Formula; Symmetry; Functional; Remark; Formation energy referenced to the R3̄c phases of V₂O₃ and Sc₂O₃ [meV/atom]
O6 Sc1 V3; R3; BLYP; doubtful: it includes the strain energy of another functional's geometry; 17.91